DFT results

bare W(110), reaction [C4H9S]* + MoO2Br2 → Br* + [C4H9S]MoO2Br* at a full inhibitor layer of butanethiol (bound by BuSH → C4H9S* + ½ H2; 6.1 per nm²), less one molecule per cell,, 1.48 nm² cell, gas at 10 Pa
functional: transition-state theory on optB88-vdW//r2SCAN+rVV10
remark: not checked against measurements; from a constrained structure, not a true saddle; the adsorbed precursor is ionized, so this holds only at about one per cell; the reference layer relaxed to a lower form; the top may be a constrained point on the way into the layer; with estimated vibrations
Arrhenius activation energy of the reaction from the adsorbed state at 400 °C: 0.78 eV
common logarithm of the forward reaction rate coefficient (per second, from the adsorbed state) at 400 °C: 6.3

TiN (100), bare, reaction RuO4 → RuO3* + O* at a full inhibitor layer of methanesulfonic acid (bound by MeSO3H → CH3SO3* + ½ H2; 5.6 per nm²), in-plane cell area 1.78 nm², pressure of the gas 10 Pa
functional: transition-state theory on r2SCAN+rVV10
remark: not checked against measurements; from a constrained structure, not a true saddle; its electronic state is in doubt; the adsorbed precursor is ionized, so this holds only at about one per cell; with estimated vibrations
log10(A / s⁻¹) for the reaction from the adsorbed state at 250 °C: 10.8
common logarithm of the forward reaction rate coefficient (per second, from the adsorbed state) at 250 °C: -27.4

bare copper(111), reaction MoO2(acac)2 → MoO2(acac)* + acac* (MoO2(acac)2 = bis(acetylacetonato)dioxomolybdenum), in-plane cell area 1.48 nm², pressure of the gas 10 Pa
functional: transition-state theory on optB88-vdW//r2SCAN+rVV10
remark: r2SCAN+rVV10 missed its lab check on sticking probabilities; a higher saddle may lie on the way; crowded by its periodic images; the product can fall back, so it assumes a further step that takes 1 s; the saddle may be that of another motion; with estimated vibrations
log10 of the net turnover frequency in s⁻¹ at 150 °C, neglecting competing reactions: -7.4
log10 of the net turnover frequency in s⁻¹ at 250 °C, neglecting competing reactions: -6.7
log10 of the net turnover frequency in s⁻¹ at 350 °C, neglecting competing reactions: -8.1
log10 of the net turnover frequency in s⁻¹ at 450 °C, neglecting competing reactions: -9.2

a-HfO2 slab with 6.7 surface OH per nm², reaction O-H* + Si2H6 → O-SiH3* + SiH4, A = 1.19 nm² per cell
functional: ωB97M-V//r2SCAN+rVV10
remark: not checked against measurements; one patch of a glass that a learned potential made
ΔE, separated reactants → adsorbed products: -1.65 eV
ΔEr for non-interacting reactants going to non-interacting products: -1.16 eV
energy required to desorb the gaseous product: 0.49 eV

native Mo oxide modelled as amorphous MoO3 at an OH density of 4.1 nm⁻², after the reaction O-H* + MoO2Br2 → O-MoO2Br* + HBr, reaction MoO2Br* + H2 → (MoO2Br·H2)* (with its H-H bond parted), in-plane cell area 1.46 nm², pressure of the gas 10 Pa
functional: transition-state theory on rev-vdW-DF2//r2SCAN+rVV10
remark: not checked against measurements; a structure isn't fully relaxed; one patch of a glass that a learned potential made; the path was followed in a higher electronic state; the precursor's own reaction is doubtful; with estimated vibrations
log10 of the net turnover frequency in s⁻¹ at 150 °C, neglecting competing reactions: -16.9
log10 of the net turnover frequency in s⁻¹ at 250 °C, neglecting competing reactions: -13.2
log10 of the net turnover frequency in s⁻¹ at 350 °C, neglecting competing reactions: -10.7
log10 of the net turnover frequency in s⁻¹ at 450 °C, neglecting competing reactions: -9.0

(2×1)-O/Mo(110) with 1/2 ML of O at 3-fold sites, reaction [C4H9S]* + Hf(NMe2)4 → NMe2* + [C4H9S]Hf(NMe2)3 (Hf(NMe2)4 = tetrakis(dimethylamido)hafnium) at a full inhibitor layer of butanethiol (bound by BuSH → C4H9S* + ½ H2; 5.0 per nm²), less one molecule per cell,, in-plane cell area 1.82 nm², pressure of the gas 10 Pa
functional: transition-state theory on optB88-vdW//r2SCAN+rVV10
remark: not checked against measurements; a higher saddle may lie on the way; an inhibitor lifts off the surface, over an unknown barrier; from a constrained structure, not a true saddle; the reference layer relaxed to a lower form; with estimated vibrations
common logarithm of the forward reaction rate coefficient (per second, from the adsorbed state) at 250 °C: -23.4

amorphous SiO2 with 4.1 OH per nm², (cyclopentadienyl)tris(dimethylamido)hafnium adsorbed on a full inhibitor layer of (dimethylamino)dimethyl(octyl)silane (bound by SiMe2(nOct)(NMe2) + H* → SiC10H23* + C2H7N; 2.8 per nm²), 1.45 nm² cell
functional: transition-state theory on HSE06-D3(BJ)//r2SCAN+rVV10
remark: not checked against measurements; one patch of a glass that a learned potential made; the slab has a lower form; with estimated vibrations
Arrhenius parameter Ea of molecular desorption at 250 °C: 0.97 eV
log10[k_des,mol (s⁻¹)] at 150 °C: 7.6
log10[k_des,mol (s⁻¹)] at 250 °C: 9.8
log10[k_des,mol (s⁻¹)] at 350 °C: 11.3

amorphous Si3N4, surface groups: 4.3 NH2/nm² + 4.3 NH/nm², MoCl5 adsorbed on a full inhibitor layer of phenol (bound by phenol → C6H5O* + H*; 1.7 per nm²), less one molecule per cell,, in-plane cell area 1.16 nm², pressure of the gas 10 Pa
functional: transition-state theory on optB88-vdW//r2SCAN+rVV10
remark: not checked against measurements; its electronic state is in doubt; one patch of a glass that a learned potential made; the slab has a lower form; with estimated vibrations
log10 of the equilibrium fractional coverage by the intact molecule at 400 °C, ignoring reactions: -2.9

Cu2O(100) with 5.6 bridging OH per nm² (a model of copper's native oxide), carrying the product of O-H* + MoO2(acac)2 → O-MoO2(acac)* + Hacac, reaction MoO2(acac)* + H2 → MoHO2* + Hacac, 1.43 nm² cell
functional: HSE06-D3(BJ)//r2SCAN+rVV10
remark: not checked against measurements; the precursor's own reaction is doubtful
transition-state energy relative to the adsorbed state: 1.24 eV
TS energy relative to separated reactants: 1.10 eV
ΔE, separated reactants → adsorbed products: 0.49 eV
ΔEr for non-interacting reactants going to non-interacting products: 1.31 eV
energy required to desorb the gaseous product: 0.82 eV

Si(100)-(2×1), with one H on each dimer atom, carrying the product of Ru(dmbd)(CO)3 → Ru(dmbd)(CO)2* + CO, reaction Ru(dmbd)(CO)2* + H2 → RuH(CO)2(dmbd·H)* (and then RuC8H12O2 leaves to the gas), in-plane cell area 1.18 nm², pressure of the gas 10 Pa
functional: transition-state theory on r2SCAN+rVV10
remark: not checked against measurements; an approximate top, which may be no true saddle
Arrhenius activation energy of the reaction from the adsorbed state at 250 °C: 1.36 eV
log10(A / s⁻¹) for the reaction from the adsorbed state at 250 °C: 12.7
common logarithm of the forward reaction rate coefficient (per second, from the adsorbed state) at 250 °C: -0.3
base-10 logarithm of the reverse rate coefficient in s⁻¹ at 250 °C: 5.2
log10 of the reaction probability at 250 °C: -13.1

a-Al2O3 slab with 7.2 surface OH per nm², reaction O-[C8H11O2Si]* + MoCl5 → O-MoCl4* + [C8H11O2Si]Cl at a full inhibitor layer of trimethoxy(phenyl)silane (bound by SiPh(OMe)3 + H* → SiC8H11O2* + CH4O; 1.8 per nm²), less one molecule per cell,, A = 1.11 nm² per cell
functional: HSE06-D3(BJ)//r2SCAN+rVV10
remark: not checked against measurements; an unconfirmed saddle; one patch of a glass that a learned potential made; the slab has a lower form
TS energy relative to separated reactants: -0.49 eV
transition-state energy relative to the adsorbed state: 1.31 eV

bare Ru(0001), reaction TiI4 → TiI3* + I* at a full inhibitor layer of aniline (bound by aniline → C6H6N* + ½ H2; 1.9 per nm²), less one molecule per cell,, 1.57 nm² cell
functional: rev-vdW-DF2//r2SCAN+rVV10
remark: not checked against measurements; other bonds change too
ΔE, separated reactants → adsorbed products: -5.20 eV

wurtzite CoO(0001) with 5.7 bridging OH per nm² (a model of cobalt's native oxide), reaction O-H* + Hf(NMe2)4 → O-Hf(NMe2)3* + HNMe2 (Hf(NMe2)4 = tetrakis(dimethylamido)hafnium) at a full inhibitor layer of 3-hexyne (bound by hexyne + H* → C6H11*; 2.8 per nm²), less one molecule per cell,, 1.40 nm² cell, gas at 10 Pa
functional: transition-state theory on HSE06-D3(BJ)//r2SCAN+rVV10
remark: not checked against measurements; from a constrained structure, not a true saddle; the separated products may be too high; the top may be a constrained point on the way into the layer; with estimated vibrations
log10 of the net turnover frequency in s⁻¹ at 150 °C, neglecting competing reactions: -1.8
log10 of the net turnover frequency in s⁻¹ at 250 °C, neglecting competing reactions: -2.1
log10 of the net turnover frequency in s⁻¹ at 350 °C, neglecting competing reactions: -2.3